{"formula": "orthorhombic SiTi", "sg": "Cmmm", "case": "+1% [001] uniaxial strain", "xc": "PBEsol", "lattice parameter a [Å]": 3.593, "cell length b [Å]": 4.119, "c-axis lattice parameter [Å]": 3.826, "ρ_calc [g/cm³]": 4.455, "⟨dNN⟩ [Å]": 2.624, "minimum distance from Ti to its nearest neighbors [Å]": 2.624, "experimental value": "unstrained SiTi (Pnma): density = 4.21 g/cm³ (X-ray)"}
{"formula": "orthorhombic CoCu2S4Sn", "sg": "Fmm2", "case": "+3% [001] uniaxial strain", "xc": "PBEsol", "lattice parameter a [Å]": 7.455, "cell length b [Å]": 7.481, "c-axis lattice parameter [Å]": 10.80, "ρ_calc [g/cm³]": 4.773, "⟨dNN⟩ [Å]": 2.262, "minimum distance from Co to its nearest neighbors [Å]": 2.217, "experimental value": "unstrained CoCu2S4Sn (tetragonal, I-42m): density = 4.577 g/cm³ (calculated from lattice parameters, X-ray)"}